Calculated properties

Q: What does rev-vdW-DF2 give for the reaction Ru(cymene)(tmm)* → Ru(tmm)* + cymene* on Ru(0001) (cymene: p-cymene, tmm: trimethylenemethane) (remark: this method missed its lab check; DFT didn't follow the whole path; the saddle is mainly another motion than the bond's breaking)?
A: The transition-state energy relative to the adsorbed reactant is 0.88 eV and the TS energy vs. gas-phase reactant is -0.92 eV.

Task: estimate the rev-vdW-DF2 result for the reaction Rh(CH3C(O)CHC(CH2)O)(CO)2* → Rh(CO)2* + CH3C(O)CHC(CH2)O* on Rh(111) (remark: this method missed its lab check; DFT didn't follow the whole path).
Answer: transition-state energy relative to the adsorbed reactant 1.00 eV